According to HSE06-D3(BJ)//r2SCAN+rVV10 with a ωB97M-V cluster correction, the etch step (*Si)(*SiF)2SiF + HF(g) → (*Si)(*SiF)SiF2 + *SiHF (HF breaking the Si-Si chain bond) on F-covered Si(110) with one adatom bound to each topmost Si (A_cell = 1.25 nm²) (remark: r2SCAN+rVV10 missed its lab check on barriers) has an intrinsic activation barrier (referenced to the adsorbed reactants) of 2.17 eV, a ΔE‡ measured from the separated reactants of 1.95 eV, a reverse activation energy of 2.28 eV and an overall Ea (max. rise from any state to a later state) of 2.17 eV.

At the DFT (LDA) level, Yb-substituted polar orthorhombic ZrO₂ with Yb on 18.8% of cation sites and 4.69% of the O sites vacant to compensate it (no applied stress, random alloy modelled by one Zr₂₆Yb₆O₆₁ SQS, single-domain, axis convention: 1 the longest axis, 3 parallel to P on the fluorite-referenced branch) (remark: not checked against measurements; the polar phase is strongly distorted; functionals disagree widely) shows a 33 component of the piezoelectric strain tensor d of -0.9 pm/V and a d33,f of a substrate-clamped film along the c axis of -0.59 pm/V.